{"compound": "zinc-blende GaP", "space_group": "F-43m", "system": "Cd on Ga's site next to Cd on Ga's site, charge -1, spin 1/2, about C2v symmetry, nucleus: P with 4 Ga at 2.36 to 2.37 Å, 7.72 Å from the atom with the most spin, mean of 2 alike", "method": "DD-PBE0 on HSE06 geometries", "remark": "the isotropic part lacks core polarization", "isotropic ³¹P hyperfine coupling a [MHz]": 12.3, "axial ³¹P hyperfine coupling b (A∥ = a + 2b) [MHz]": 11.6}